First-principles data

compound	symmetry	system	functional	remark	result
bare Ge(100), with buckled dimers (p(2×2))	-	F atom (bonded to Ge of the surface; one of 3 alike) of reacted ClF3 (split into Cl (on Ge) and 3 × F (on Ge)), coverage 0.78 per nm²	HSE06 ΔSCF on r2SCAN+rVV10 geometries	not checked against measurements; other products may be lower	shift in fluorine 1s binding energy from the average for nonequivalent fluorine atoms bonded to chlorine in ClF<sub>3</sub> vapor -4.44 eV
Ti(NH)I<sub>2</sub>* dissociation to Ti(NH)I* + I* on the TiN(100) surface exposing both N and Ti	-	-	optB88-vdW//rev-vdW-DF2	the same calculation in rev-vdW-DF2 missed its lab check; no saddle was found on the path	forward barrier on the proposed reaction coordinate, measured from the adsorbed reactant 0.83 eV
substitutional Al on the W site in amorphous W<sub>36</sub>Si<sub>14</sub>N<sub>50</sub>	-	avg. over sites	RPBE on r2SCAN geometries	not checked against measurements; a learned potential made the glass; the glass settled further at some sites; sites were chosen for an easy hop of the host's atom	vacancy-mediated migration barrier into an adjacent W vacancy 0.83 eV
β-Si<sub>3</sub>N<sub>4</sub>(0001) surface terminated with 6.0 NH<sub>2</sub> and 6.0 NH per nm²	-	band of the antisymmetric N-H stretch of hydrogen-bonded NH2 bonded to Si (the higher in wavenumber of 2 such; one mode per cell) at the reacting site after the step N-MoF5* + N2H4 → N-MoF4(NHNH2)* + HF (earlier: MoF6 binds at N-H and loses F as HF; one surface proton had also moved), simulation cell of 1.5 nm²	rev-vdW-DF2	such values missed their lab check in r2SCAN+rVV10; the product may have lower forms	wave number (harmonic) 3545 cm⁻¹
amorphous In-Ga oxide (In:Ga = 1:1)	-	O atom (bonded to 3 In; to 3 In and 1 Ga without the defect; 1.62 Å from the defect) at interstitial H (charge -1; as a hydroxyl; nearest metals Ga at 2.5 Å, In at 2.6 Å, In at 2.8 Å, In at 2.9 Å and In at 3.0 Å)	HSE06 on r2SCAN geometries	such values missed their lab check; a learned potential made the glass; metals trap two of the electrons, and in HSE06 such forms are almost never as stable as charge +1; includes a lasting rearrangement of the glass	C_Q (e²qQ/h) of ¹⁷O 3.64 MHz
first intermediate in the aqueous cleavage of the Ge-O bond of Ge(OH)F2-OGe(OH)3 (a cluster model of GeO2) by acid hydrolysis with H3O⁺	-	3 further explicit waters, etchant at 1 mol/L, associative path; at this point: adduct	B3LYP-D4/C-PCM	-	length of the Ge–O bond to the leaving group 1.768 Å
amorphous phase of InGaZnO<sub>4</sub> (3 K/ps quench)	-	O atom (bonded to 2 In, 1 Ga and 1 Zn at 1.88 to 2.51 Å), no defects, quench #5	r2SCAN with semicore states	such values missed their lab check; a learned potential made the glass	C_Q (e²qQ/h) of ¹⁷O -2.17 MHz
isolated neutral Mg–Lu atom pair	-	lowest electronic state found, relative to the separated-atom limit	scalar-relativistic LDA	not checked against measurements	interaction energy ΔE<sub>int</sub> at 0.25 Å 8121.6 eV; interaction energy ΔE<sub>int</sub> at 0.3 Å 5174.6 eV; interaction energy ΔE<sub>int</sub> at 0.35 Å 3424.5 eV; interaction energy ΔE<sub>int</sub> at 0.4 Å 2364.0 eV; interaction energy ΔE<sub>int</sub> at 0.45 Å 1685.5 eV; interaction energy ΔE<sub>int</sub> at 0.5 Å 1224.7 eV
O vacancy with added N near the amorphous HfO<sub>2</sub>/amorphous In<sub>2</sub>O<sub>3</sub> interface	-	distance from interface 1 into the amorphous HfO<sub>2</sub>: 5.4 Å	DFT-r2SCAN	one site in one model; includes a wider rearrangement of the stack; the same calculation in HSE06 missed its lab check	E<sub>t</sub> − E<sub>v</sub> (+3/+1), a-In<sub>2</sub>O<sub>3</sub> 0.77 eV; E<sub>t</sub> − E<sub>v</sub> (+1/-1), a-In<sub>2</sub>O<sub>3</sub> 1.08 eV
orthorhombic NbPtSi	Pnma, No. 62	r2SCAN cell and atomic positions, with c > a > b	DFT-r2SCAN	-	Sharvin conductance per unit area through the (001) plane 0.413 ×10¹⁵ S/m²; Sharvin conductance per unit area through the (100) plane 0.329 ×10¹⁵ S/m²; Sharvin conductance per unit area through the (010) plane 0.418 ×10¹⁵ S/m²; Sharvin conductance per unit area through the (110) plane 0.389 ×10¹⁵ S/m²; Sharvin conductance per unit area through the (101) plane 0.370 ×10¹⁵ S/m²; Sharvin conductance per unit area through the (011) plane 0.398 ×10¹⁵ S/m²
amorphous oxide with a metal composition of In:Ga:Zn = 3:2:1	-	O atom (bonded to 2 In, 1 Ga and 1 Zn; 2.53 Å from the defect) at an O vacancy holding one H (charge -1; as H on metal; the missing O was bonded to 2 In and 2 Ga; nearest metals In at 2.0 Å, In at 2.3 Å, Ga at 2.3 Å, Ga at 2.3 Å and In at 2.9 Å)	DFT-r2SCAN	not checked against measurements; a learned potential made the glass; it may ionize in a larger cell; metals trap two of the electrons, and in HSE06 such forms are almost never as stable as charge +1; without the cell's charged background, about 0.2 eV higher per unit of positive charge; with the core hole its sign may differ	initial-state O 1s binding energy relative to the average for oxygen in the defect-free film 0.43 eV; O 1s binding energy shift without final-state effects, relative to the same atom in the absence of the defect 0.17 eV
diamond cubic Si	Fd-3m	interstitial Si, charge +1, spin 1/2, about C3v symmetry, nucleus: Si with 4 Si at 2.35 to 2.37 Å, 4.49 Å from the atom with the most spin, mean of 3 alike	PBEsol on HSE06 geometries	this charge is never the stable one; the isotropic part lacks core polarization	A<sub>iso</sub>(²⁹Si) -58.2 MHz; axial component b of the ²⁹Si hyperfine tensor (A∥ = a + 2b) -1.68 MHz